Computed values

crystal & space group & system & functional & theoretical electronic band gap [eV] \\
\hline
K$_2$Li$_2$TiSe$_4$ & No. 21 & - & LMBJ & 2.3 \\
Cu4Si2Se5S & Cm & - & r²SCAN & 1.0 \\
Ca$_2$LaAlN & No. 65 & - & HSE & 0.0 \\
RbCl$_2$F(010) surface & No. 8 & film 6.9 angstroms in thickness & HISS & 5.0 \\
Ba2AgO4 & I4/mmm & - & HSE12s & 0.0 \\
Ba$_5$SrS$_3$I$_6$ & No. 8 & - & r²SCAN+D3(BJ) & 3.1 \\
Y2LuScO6 & P21/c & (001) surface, 8.6 Å film & HSE03 & 4.1 \\
Zr$_3$NO & No. 148 & - & HISS & 0.0 \\